First-principles data

At the r2SCAN with semicore states level, a Ga atom (bonded to 4 O at 1.82 to 1.95 Å) in amorphous indium gallium oxide with an atomic In:Ga ratio of 1:5 (defect-free, quenched sample 4) (remark: such values missed their lab check; a learned potential made the glass) shows a C_Q(⁷¹Ga) of 29.0 MHz.
According to LAK on r2SCAN geometries, a Ga atom (bonded to 4 O; 3.57 Å from the defect) at an O vacancy (charge 0; the missing O was bonded to 3 Ga; nearest metals Ga at 1.6 Å, Ga at 1.7 Å, Zn at 3.4 Å, Zn at 3.4 Å and Ga at 3.5 Å) in amorphous gallium zinc oxide with an atomic Ga:Zn ratio of 2:1 (remark: such values missed their lab check; a learned potential made the glass; includes a lasting rearrangement of the glass) has a C_Q(⁷¹Ga) of -23.9 MHz.
According to LAK on r2SCAN geometries, a Ga atom (bonded to 4 O; 3.58 Å from the defect) at interstitial H (charge +1; as a hydroxyl; nearest metals Ga at 2.4 Å, Ga at 2.5 Å, Ga at 2.7 Å, Ga at 3.0 Å and Ga at 3.5 Å) in glassy Ga2O3 (remark: such values missed their lab check; a learned potential made the glass; includes a lasting rearrangement of the glass) has a C_Q(⁷¹Ga) of 15.3 MHz.
At the r2SCAN with semicore states level, a Ga atom (bonded to 4 O at 1.80 to 1.89 Å) in amorphous gallium zinc oxide with an atomic Ga:Zn ratio of 5:1 (defect-free, quenched sample 6) (remark: such values missed their lab check; a learned potential made the glass; the sign means little, as η is near 1) shows a C_Q(⁷¹Ga) of -16.7 MHz.
According to LAK on r2SCAN geometries, a Ga atom (bonded to 5 O; 3.79 Å from the defect) at an O vacancy (charge 0; the missing O was bonded to 3 In and 1 Ga; nearest metals Ga at 1.6 Å, In at 1.8 Å, In at 2.6 Å, In at 2.7 Å and Ga at 3.2 Å) in amorphous mixed oxide of indium, gallium and zinc in the atomic proportions 1:4:1 (remark: such values missed their lab check; a learned potential made the glass) has a C_Q(⁷¹Ga) of -12.5 MHz.
At the LAK on r2SCAN geometries level, a Ga atom (with a share of the trapped electrons; neighbours O at 1.81, 1.86 and 1.88 Å; nearest metal Zn at 2.60 Å; 1.24 Å from the defect) at an O vacancy (charge 0; the missing O was bonded to 2 Ga and 1 Zn; nearest metals Ga at 1.2 Å, Ga at 1.6 Å, Zn at 2.1 Å, Zn at 2.8 Å and Ga at 3.2 Å) in amorphous gallium zinc oxide with an atomic Ga:Zn ratio of 1:1 (remark: such values missed their lab check; a learned potential made the glass; the sign means little, as η is near 1) shows a C_Q(⁷¹Ga) of 11.7 MHz and a quadrupolar asymmetry parameter ηQ of 0.99.
According to LAK on r2SCAN geometries, a Ga atom (bonded to 5 O; 3.49 Å from the defect) at an O vacancy (charge +2; the missing O was bonded to 1 In and 2 Ga; nearest metals Ga at 2.1 Å, Ga at 2.4 Å, Ga at 2.8 Å, In at 3.2 Å and Ga at 3.4 Å) in amorphous indium gallium oxide with an atomic In:Ga ratio of 1:2 (remark: such values missed their lab check; a learned potential made the glass; includes a lasting rearrangement of the glass) has a C_Q(⁷¹Ga) of 19.6 MHz.